{"compound": "LaPbTlBr₆", "space_group": "P-31c, no. 163", "method": "r²SCAN+rVV10", "energy offset between the first and second valence bands [eV]": 0.14}
{"compound": "C24H10N2Na2O18Zn4", "space_group": "C2/m", "method": "r²SCAN+rVV10", "energy offset between the first and second valence bands [eV]": 0.00}
{"compound": "chalcopyrite MgSiAs2", "space_group": "I-42d", "method": "r2SCAN", "energy offset between the first and second valence bands [eV]": 0.21}
{"compound": "Ga₄Rb₂O₇", "space_group": "P-31m, no. 162", "method": "r2SCAN", "energy offset between the first and second valence bands [eV]": 0.00}
{"compound": "gamma-lead orthovanadate", "method": "r2SCAN", "energy offset between the first and second valence bands [eV]": 0.41}
{"compound": "AlSiTe", "space_group": "R-3m, no. 166", "method": "r²SCAN+rVV10", "energy offset between the first and second valence bands [eV]": 0.84}
{"compound": "ScBaTlF₆", "space_group": "P312, no. 149", "method": "r2SCAN", "energy offset between the first and second valence bands [eV]": 1.58}
{"compound": "DyNa₂IO₆", "space_group": "P2₁/c, no. 14", "method": "r2SCAN", "energy offset between the first and second valence bands [eV]": 0.00}
{"compound": "SrCa2Sc6O12", "space_group": "P-3", "method": "r2SCAN", "energy offset between the first and second valence bands [eV]": 0.00}
{"compound": "C₁₀H₁₀Cl₆N₂O₂U", "space_group": "P-1, no. 2", "method": "r²SCAN+rVV10", "energy offset between the first and second valence bands [eV]": 0.14}
{"compound": "Cs₂IBr", "space_group": "R-3m, no. 166", "method": "r²SCAN+rVV10", "energy offset between the first and second valence bands [eV]": 0.00}
{"compound": "RhSi₃P₃", "space_group": "P2₁, no. 4", "method": "r2SCAN", "energy offset between the first and second valence bands [eV]": 0.00}
{"compound": "YBi15O24", "space_group": "Pm", "method": "r2SCAN", "energy offset between the first and second valence bands [eV]": 0.02}
{"compound": "BaSnTe3", "space_group": "C2/m", "method": "r²SCAN+rVV10", "energy offset between the first and second valence bands [eV]": 0.14}
{"compound": "Tl₂CsClF₂", "space_group": "P2₁/m, no. 11", "method": "r²SCAN+rVV10", "energy offset between the first and second valence bands [eV]": 0.22}
{"compound": "KBa2TcO6", "space_group": "P21/c", "method": "r2SCAN", "energy offset between the first and second valence bands [eV]": 0.00}
{"compound": "KLaC₂O₆", "space_group": "C2/c, no. 15", "method": "r2SCAN", "energy offset between the first and second valence bands [eV]": 0.23}
{"compound": "Al₂AgNaTe₄", "space_group": "I-4, no. 82", "method": "r²SCAN+rVV10", "energy offset between the first and second valence bands [eV]": 0.21}
{"compound": "C₁₂HNF₁₀", "space_group": "C2, no. 5", "method": "r²SCAN+rVV10", "energy offset between the first and second valence bands [eV]": 0.58}
{"compound": "CuYSrTe₃", "space_group": "Pnma, no. 62", "method": "r²SCAN+rVV10", "energy offset between the first and second valence bands [eV]": 0.01}
{"compound": "C₆H₁₆CaN₁₄O₁₀", "space_group": "P-1, no. 2", "method": "r²SCAN+rVV10", "energy offset between the first and second valence bands [eV]": 0.60}
{"compound": "C14H13NO4", "space_group": "Pc", "method": "r²SCAN+rVV10", "energy offset between the first and second valence bands [eV]": 0.03}
{"compound": "elpasolite ScKCs₂Cl₆", "method": "r²SCAN+rVV10", "energy offset between the first and second valence bands [eV]": 0.00}
{"compound": "C₁₆H₁₀O₄", "space_group": "P2₁/c, no. 14", "method": "r²SCAN+rVV10", "energy offset between the first and second valence bands [eV]": 0.22}